DFT results

aluminium nitride, zirconium atom occupying an aluminum lattice site paired with a boron atom occupying an aluminum lattice site, charge -1, spin 1, about Cs symmetry, nucleus: Al with 4 N at 1.90 to 1.91 Å, 2.97 Å from the atom with the most spin, mean of 2 alike
functional: HSE06
remark: sensitive to the k-mesh; the isotropic part lacks core polarization
principal ²⁷Al hyperfine value (smallest in size): 5.99 MHz
principal ²⁷Al hyperfine value (middle in size): 6.24 MHz
principal ²⁷Al hyperfine value (largest in size): 17.1 MHz

amorphous Ga-Zn oxide (Ga:Zn = 1:1), Zn atom (bonded to 4 O at 1.90 to 2.16 Å), defect-free, quenched sample 3
functional: r2SCAN
remark: such values missed their lab check; a learned potential made the glass
quadrupole coupling C_Q of ⁶⁷Zn: -27.0 MHz
field-gradient asymmetry η: 0.85